DFT results

cubic W in Im-3m (stretched along [111], otherwise unconstrained) was studied in DFT (r2SCAN), where its spacing of the W-W neighbours stretched most by the load at 12.5% strain in tension equals 3.085 Å, its spacing of the W-W neighbours stretched most by the load at 15% strain in tension equals 3.154 Å, its spacing of the W-W neighbours stretched most by the load at 17.5% strain in tension equals 3.223 Å, its spacing of the W-W neighbours stretched most by the load at 20% strain in tension equals 3.291 Å, its spacing of the W-W neighbours stretched most by the load at 22.5% strain in tension equals 3.360 Å and its spacing of the W-W neighbours stretched most by the load at 25% strain in tension equals 3.428 Å.